DFT results

Crystal; System; Method; In-Sb Wiberg bond order (bond to the leaving group); Intrinsic atomic orbital charge on the central In [e]; Intrinsic atomic orbital charge on the leaving Sb [e]
second transition state in In-Sb bond breaking of InCl2(H2O)-SbH2 (an InSb cluster) by H3O⁺-driven acid hydrolysis in water; "3 further explicit waters, etchant at 1 mol/L, hydrolysis; at this point: In-Sb breaks"; ωB97M-V/SMD//B3LYP-D4; 0.14; 1.32; 0.38